With DFT (PBE), we obtain for GeSiO3 [No. 221] a Hill-averaged Poisson ratio of 0.257, an aggregate compressional wave velocity V_P of 8.634 km s⁻¹, a polycrystalline transverse sound velocity of 4.937 km s⁻¹ and a Debye temperature Θ_D from the average sound velocity of 773.6 K. With DFT (PBEsol), we obtain for PtMn [No. 123] (+2% biaxial strain in the (001) plane) (remark: doubtful: the run may have ended in a false, metastable or unconverged electronic or spin state) an ε_⊥ (normal to the (001) plane) of -2.171 %. Calculations on Sn2Cu2Ag3Pd [No. 6] (+0.5% biaxial strain in the (100) plane) with DFT (PBEsol) yield a cell length a of 4.877 Å, a lattice parameter b of 4.569 Å, a c-axis lattice parameter of 5.892 Å, a crystallographic density D_x of 10.05 g/cm^3, an average distance from each atom to its closest neighbor of 2.750 Å and a minimum first-shell distance around Pd of 2.697 Å. Calculations on NiCoSi4 [No. 123] (-3% biaxial strain in the (001) plane) with DFT (PBEsol) (remark: without LO-TO splitting) yield a highest optical phonon frequency at Γ of 433 cm⁻¹.